Calculations on a primary N recoil in Si₃N₄ (β-Si3N4 structure, on a threefold axis, bonded to 3 Si, 182-atom cell at 0 K, kicked along [-0.81 1 -0.19 -0.42], 18° from pointing at a bonded neighbour, on a line that passes 0.6 Å from the Si atom 1.6 Å ahead) with r2SCAN molecular dynamics yield a maximum PKA displacement at a recoil energy of 11.9 eV of 0.63 Å, a maximum PKA displacement at a recoil energy of 14.3 eV of 0.72 Å, a maximum PKA displacement at a recoil energy of 17.2 eV of 0.83 Å, a maximum PKA displacement at a recoil energy of 20.6 eV of 0.97 Å, a maximum PKA displacement at a recoil energy of 24.8 eV of 1.25 Å and a maximum PKA displacement at a recoil energy of 29.7 eV of 2.62 Å.
Calculations on a primary Mg recoil in magnesium oxide MgO [Fm3̄m] (PKA bonded to 6 O, 184-atom supercell, 0 K, recoil along [-0.03 0.87 1], 41° from the direction to a bonded neighbor, impact parameter 0.2 Å relative to the Mg atom 3.0 Å ahead) with r2SCAN molecular dynamics yield a maximum PKA displacement at a recoil energy of 39.1 eV of 3.03 Å and a maximum PKA displacement at a recoil energy of 42.8 eV of 3.09 Å.
With r2SCAN molecular dynamics, we obtain for a primary Si recoil in SiO₂ (α-quartz form, 0 K, 180-atom system, knock-on in the [-0.76 1 -0.24 0.7] direction of an atom with 4 bonded O neighbours, aimed 9° away from one, initial line of flight missing the O site 1.6 Å ahead by 0.2 Å) a maximum PKA displacement at a recoil energy of 11.9 eV of 0.67 Å, a maximum PKA displacement at a recoil energy of 14.3 eV of 0.77 Å, a maximum PKA displacement at a recoil energy of 17.2 eV of 0.85 Å, a maximum PKA displacement at a recoil energy of 20.6 eV of 0.92 Å, a maximum PKA displacement at a recoil energy of 24.8 eV of 0.92 Å and a maximum PKA displacement at a recoil energy of 27.1 eV of 0.82 Å.
With r2SCAN molecular dynamics, we obtain for a primary Si recoil in Si [Fd3̄m] (struck atom bonded to 4 Si, 144 atoms per cell, 0 K, momentum transfer along [-1 -0.48 0.9], 16° off the direction to a bonded atom, Si lying 2.3 Å downrange at a lateral offset of 0.7 Å) a maximum PKA displacement at a recoil energy of 6.91 eV of 0.82 Å, a maximum PKA displacement at a recoil energy of 8.29 eV of 0.89 Å, a maximum PKA displacement at a recoil energy of 9.95 eV of 1.01 Å, a maximum PKA displacement at a recoil energy of 11.9 eV of 1.26 Å, a maximum PKA displacement at a recoil energy of 13.1 eV of 1.49 Å and a maximum PKA displacement at a recoil energy of 14.3 eV of 1.76 Å.
With r2SCAN molecular dynamics, we obtain for a recoiling O atom in Al2O3 (corundum structure, bonded to 4 Al, 190-atom cell at 0 K, kicked about 3° off the line of one of its bonds, away from that neighbour, 45° from pointing at a bonded neighbour, 60° from the c axis, on a line that passes 1.0 Å from the O atom 4.5 Å ahead) a maximum PKA displacement at a recoil energy of 35.7 eV of 5.26 Å.
Calculations on a primary C recoil in SiC [F4̄3m] (PKA bonded to 4 Si, 184-atom supercell, 0 K, recoil along [-0.08 -1 -0.75], 33° from the direction to a bonded neighbor, impact parameter 0.5 Å relative to the C atom 3.0 Å ahead) with r2SCAN molecular dynamics yield a maximum PKA displacement at a recoil energy of 29.7 eV of 3.91 Å, a maximum PKA displacement at a recoil energy of 32.6 eV of 4.11 Å and a maximum PKA displacement at a recoil energy of 35.7 eV of 5.48 Å.
With r2SCAN molecular dynamics, we obtain for a primary C recoil in C [Fd3̄m] (4-fold coordinated by C, 184 atoms in the cell, 0 K, knock-on direction ≈3° from [111] and 3° from an outward bond vector, C atom 1.5 Å ahead and 0.1 Å off that line) a maximum PKA displacement at a recoil energy of 11.9 eV of 0.56 Å, a maximum PKA displacement at a recoil energy of 17.2 eV of 0.63 Å, a maximum PKA displacement at a recoil energy of 24.8 eV of 0.71 Å, a maximum PKA displacement at a recoil energy of 29.7 eV of 0.75 Å, a maximum PKA displacement at a recoil energy of 32.6 eV of 0.78 Å and a maximum PKA displacement at a recoil energy of 35.7 eV of 0.80 Å.